Simulation summary

According to r2SCAN+D3(BJ)-ATM+SOC, a (110) slab of Sc5Sb4S in I4/mmm (11.4 Å thin film) (remark: doubtful: it includes the strain energy of another functional's geometry) has an E_surf of 0.63 J/m².
According to PET-OMat-S (machine-learned potential), a (10-11) slab of Co8V5 in R-3m (3.9 Å thin film) has an E_surf of 2.73 J/m².
According to HISS, a (100) slab of Ag4BaSb2 in P4_2/mnm (4.2 Å thin film) (remark: doubtful: it includes the strain energy of another functional's geometry) has an E_surf of 0.65 J/m².
At the PBEsol level, a (100) slab of GaB2As2Sb in Imm2 (3.5 Å thin film) shows an E_surf of 0.67 J/m².
According to r2SCAN+SOC, the (11-20) surface of MgZn3SSe3 in P3m1 (9.9 Å film) (remark: doubtful: it includes the strain energy of another functional's geometry) has an E_surf of 0.39 J/m².
At the PET-OMAD-S+D3(BJ) (machine-learned potential) level, a (110) slab of polar orthorhombic HfO2 in Pca2_1 (3.6 Å thin film) shows an E_surf of 1.64 J/m².
According to MS-PBEl, a (110) slab of AlAgYLa in F-43m (5.2 Å thin film) (remark: doubtful: it includes the strain energy of another functional's geometry) has an E_surf of 0.89 J/m².
According to HSE06, a (100) slab of Sc5GeTe5 in C2/m (12.1 Å thin film) (remark: doubtful: it includes the strain energy of another functional's geometry) has an E_surf of 0.96 J/m².
At the PBEsol+D3(BJ) level, the (10-10) surface of NaSrBi in P-62m (14.4 Å film) (remark: doubtful: it includes the strain energy of another functional's geometry) shows an E_surf of 0.84 J/m².
At the r2SCAN level, a (10-10) slab of Co3Nb2Ge in P6_3/mmc (12.6 Å thin film) shows an E_surf of 2.89 J/m².
According to r2SCAN, a (101) slab of Zn5Sc4Sr in P4/mmm (10.0 Å thin film) has an E_surf of 1.38 J/m².
At the HSE12s level, a (110) slab of Al3Ag4 in C2/m (8.3 Å thin film) (remark: doubtful: it includes the strain energy of another functional's geometry) shows an E_surf of 0.93 J/m².